First-principles data

r2SCAN gives TaGeBi (P4/nmm, No. 129) a density of electronic states g(E) within roughly 0.2 eV on either side of the Fermi level of 0.327 states/eV per atom.

rSCAN gives Cs2KTiF6 (Fm-3m, No. 225) (-2.25% (111) biaxial strain) (remark: doubtful: the cells may be in different spin or electronic states, so their differences needn't come from the stated change) a density of electronic states g(E) within roughly 0.2 eV on either side of the Fermi level of 0.558 states/eV per atom.

HSE06 predicts that cubic perovskite BaBiO3 (under 2 GPa pressure) has a density of electronic states g(E) within roughly 0.2 eV on either side of the Fermi level of 0.120 states/eV per atom.

PBEsol predicts that Fe6InSi (R-3m, No. 166) has a density of electronic states g(E) within roughly 0.2 eV on either side of the Fermi level of 0.795 states/eV per atom, an electron spin polarization in an energy window around EF of -32.96 %, a maximum site-projected spin moment of 2.415 μ_B, a magnetocrystalline anisotropy K per atom (K > 0 for an easy axis) of 0.008 meV per atom, a Ku of 0.103 MJ/m³ and a M_orb for the most magnetic atomic species of 0.045 μ_B.